Calculated properties

We ran PET-MAD-S 1.6+D3(BJ) (machine-learned potential) on BSeF (space group R3m) and found that its VRH shear modulus G is 24.92 GPa, its Hill-averaged Young's modulus is 59.90 GPa, its C11 is 163.5 GPa, its C12 is 30.56 GPa, its C13 is 3.62 GPa and its C33 is 22.94 GPa.
We ran PET-OMat-S (machine-learned potential) on NiNbSi (space group P6_3mc) and found that its VRH shear modulus G is 86.94 GPa, its Hill-averaged Young's modulus is 226.3 GPa, its C11 is 300.9 GPa, its C12 is 133.0 GPa, its C13 is 146.1 GPa and its C33 is 260.3 GPa.
We ran DFT-PBEsol on Sr3Ba3P3ICl2 (space group Cm) and found that its VRH shear modulus G is 17.18 GPa, its Hill-averaged Young's modulus is 43.47 GPa, its Γ-point frequency of the computational cell's topmost phonon branch is 246.7 1/cm, its energy of mixing ΔE_mix (reference states: BaSrPCl and BaSrPI, both in space group R3m) is 14.87 meV per atom, its Voigt-Reuss-Hill Poisson ratio ν_VRH is 0.265 and its polycrystalline longitudinal sound velocity is 3.649 km/s.
We ran PET-OMat-S (machine-learned potential) on Al7N3Sb4 (space group R3) and found that its VRH shear modulus G is 36.77 GPa, its Hill-averaged Young's modulus is 95.77 GPa, its C11 is 144.9 GPa, its C12 is 38.37 GPa, its C13 is 49.99 GPa and its C33 is 162.3 GPa.
We ran MACE-MPA-0 (machine-learned potential) on VTaSi (space group Imma) and found that its VRH shear modulus G is 103.8 GPa, its Hill-averaged Young's modulus is 267.4 GPa, its Voigt-Reuss-Hill Poisson ratio ν_VRH is 0.289, its polycrystalline longitudinal sound velocity is 5.948 km/s, its isotropic aggregate VS is 3.242 km/s and its θD^el is 440.7 K.
We ran DFT-PBEsol on SnLiCsBr6 (space group P312) and found that its VRH shear modulus G is 4.79 GPa, its Hill-averaged Young's modulus is 12.62 GPa, its C11 is 19.96 GPa, its C12 is 8.48 GPa, its C13 is 7.95 GPa and its C33 is 16.23 GPa.
When LuBiO4 (space group P2/c) is calculated with MACE-MPA-0 (machine-learned potential), the VRH shear modulus G is 47.64 GPa, the Hill-averaged Young's modulus is 121.2 GPa, the Voigt-Reuss-Hill Poisson ratio ν_VRH is 0.272, the polycrystalline longitudinal sound velocity is 4.016 km/s, the isotropic aggregate VS is 2.248 km/s and the θD^el is 315.6 K.
When Ge6S2SeTe3 (space group C2/m) is calculated with DFT-PBEsol, the VRH shear modulus G is 43.73 GPa, the Hill-averaged Young's modulus is 106.3 GPa, the Voigt-Reuss-Hill Poisson ratio ν_VRH is 0.215, the polycrystalline longitudinal sound velocity is 4.530 km/s, the isotropic aggregate VS is 2.729 km/s and the θD^el is 317.5 K.
We ran PET-MAD-S 1.6 (machine-learned potential) on Sn2Ge5C (space group Cmm2) and found that its VRH shear modulus G is 39.30 GPa, its Hill-averaged Young's modulus is 99.66 GPa, its Γ-point frequency of the computational cell's topmost phonon branch is 515.3 1/cm, its Voigt-Reuss-Hill Poisson ratio ν_VRH is 0.268, its Vickers hardness HV from an empirical formula is 5.934 GPa and its polycrystalline longitudinal sound velocity is 4.664 km/s.
When Mg2Ca2Sr2SbAsP2 (space group Cm) is calculated with MACE-MPA-0 (machine-learned potential), the VRH shear modulus G is 29.09 GPa, the Hill-averaged Young's modulus is 71.60 GPa, the Γ-point frequency of the computational cell's topmost phonon branch is 276.1 1/cm, the energy of mixing ΔE_mix (reference states: Sr2Ca2Mg2AsP3 and Sr2Ca2Mg2Sb3As, both in space group Cm) is 12.21 meV per atom, the Voigt-Reuss-Hill Poisson ratio ν_VRH is 0.231 and the polycrystalline longitudinal sound velocity is 4.877 km/s.
When Zn3AgRh2 (space group P4/mmm) is calculated with SevenNet-l3i5 (machine-learned potential), the VRH shear modulus G is 24.48 GPa, the Hill-averaged Young's modulus is 69.26 GPa, the C11 is 138.8 GPa, the C12 is 132.8 GPa, the C13 is 128.2 GPa and the C33 is 168.0 GPa.
We ran MACE-MPA-0 (machine-learned potential) on Bi2KCsO4 (space group C2) and found that its VRH shear modulus G is 7.34 GPa, its Hill-averaged Young's modulus is 18.98 GPa, its Γ-point frequency of the computational cell's topmost phonon branch is 523.0 1/cm, its energy of mixing ΔE_mix (reference states: KBiO2 and CsBiO2, both in space group C2/c) is 19.36 meV per atom, its Voigt-Reuss-Hill Poisson ratio ν_VRH is 0.293 and its polycrystalline longitudinal sound velocity is 2.126 km/s.
We ran PET-OMAD-S+D3(BJ) (machine-learned potential) on Al2GaIn3Sb6 (space group P-4m2) and found that its VRH shear modulus G is 23.42 GPa, its Hill-averaged Young's modulus is 60.83 GPa, its C11 is 89.00 GPa, its C12 is 22.44 GPa, its C13 is 40.17 GPa and its C33 is 69.92 GPa.
When Au5Ti (space group P-62m) is calculated with PET-OMat-S (machine-learned potential), the VRH shear modulus G is 36.25 GPa, the Hill-averaged Young's modulus is 100.1 GPa, the C11 is 200.2 GPa, the C12 is 121.1 GPa, the C13 is 104.4 GPa and the C33 is 196.8 GPa.
We ran EAM (force field) on Pt3Pd3Co2 (space group Fmmm) and found that its VRH shear modulus G is 74.15 GPa, its Hill-averaged Young's modulus is 203.1 GPa, its Γ-point frequency of the computational cell's topmost phonon branch is 244.0 1/cm, its Voigt-Reuss-Hill Poisson ratio ν_VRH is 0.369, its polycrystalline longitudinal sound velocity is 4.834 km/s and its isotropic aggregate VS is 2.200 km/s.
When CdCaPH (space group R-3m) is calculated with SevenNet-l3i5 (machine-learned potential), the VRH shear modulus G is 27.09 GPa, the Hill-averaged Young's modulus is 68.79 GPa, the C11 is 90.05 GPa, the C12 is 36.32 GPa, the C13 is 31.18 GPa and the C33 is 73.41 GPa.
We ran DFT-PBEsol on beryllium telluride (BeTe) (space group Cmc2_1) and found that its VRH shear modulus G is 40.48 GPa, its Hill-averaged Young's modulus is 99.18 GPa, its Γ-point frequency of the computational cell's topmost phonon branch is 526.1 1/cm, its Voigt-Reuss-Hill Poisson ratio ν_VRH is 0.225, its polycrystalline longitudinal sound velocity is 4.714 km/s and its isotropic aggregate VS is 2.808 km/s.
We ran PET-OMAD-S (machine-learned potential) on ZnCuAgSr (space group R3m) and found that its VRH shear modulus G is 20.77 GPa, its Hill-averaged Young's modulus is 53.95 GPa, its C11 is 100.9 GPa, its C12 is 45.03 GPa, its C13 is 19.53 GPa and its C33 is 57.58 GPa.
When CdZn4Se3Te2 (space group Imm2) is calculated with Stillinger-Weber (force field), the VRH shear modulus G is 28.80 GPa, the Hill-averaged Young's modulus is 75.50 GPa, the Voigt-Reuss-Hill Poisson ratio ν_VRH is 0.311, the polycrystalline longitudinal sound velocity is 4.350 km/s, the isotropic aggregate VS is 2.280 km/s and the θD^el is 256.4 K.
We ran DFT-r2SCAN on NiLuAs (space group P6_3/mmc) and found that its VRH shear modulus G is 55.11 GPa, its Hill-averaged Young's modulus is 143.9 GPa, its C11 is 236.0 GPa, its C12 is 119.0 GPa, its C13 is 78.37 GPa and its C33 is 142.4 GPa.
When La2Pd2Si (space group Immm) is calculated with DFT-PBEsol, the VRH shear modulus G is 29.16 GPa, the Hill-averaged Young's modulus is 79.62 GPa, the unscreened plasma energy averaged over polarisation directions is 2.803 eV, the mean ρ0 × λ over crystal directions is 28.48 10⁻¹⁶ Ω m², the Voigt-Reuss-Hill Poisson ratio ν_VRH is 0.365 and the polycrystalline longitudinal sound velocity is 4.142 km/s.
We ran PET-OMat-S (machine-learned potential) on Ti2Nb3Fe (space group R-3m) and found that its VRH shear modulus G is 59.76 GPa, its Hill-averaged Young's modulus is 159.2 GPa, its C11 is 230.1 GPa, its C12 is 110.4 GPa, its C13 is 127.4 GPa and its C33 is 234.8 GPa.
When GaRu2W (space group P4/mmm) is calculated with PET-OMat-S (machine-learned potential), the VRH shear modulus G is 94.86 GPa, the Hill-averaged Young's modulus is 252.5 GPa, the C11 is 344.3 GPa, the C12 is 206.6 GPa, the C13 is 214.0 GPa and the C33 is 291.7 GPa.
We ran MACE-MPA-0 (machine-learned potential) on AuRbSeS2 (space group C2/c) (remark: doubtful: it relaxed to a cell whose proportions differ from the given one's by over 8%) and found that its VRH shear modulus G is 4.99 GPa, its Hill-averaged Young's modulus is 13.17 GPa, its Voigt-Reuss-Hill Poisson ratio ν_VRH is 0.320, its polycrystalline longitudinal sound velocity is 2.035 km/s, its isotropic aggregate VS is 1.048 km/s and its θD^el is 111.1 K.